Crystal & Symmetry & Theory & Volume per atom [Å³/atom] \\
\hline
monoclinic SrHfCd4Sb4 (strontium hafnium cadmium antimonide) & P2/m & PBEsol & 26.3 \\